First-principles data

Compound & Symmetry & Method & Remark & Maximum zone-center phonon frequency (no LO-TO splitting) [1/cm] \\
\hline
NbTaS$_{5}$ & I4mm & SevenNet-l3i5 (machine-learned potential) & doubtful: it relaxed to a cell whose proportions differ from the given one's by over 8%; without LO-TO splitting & 476 \\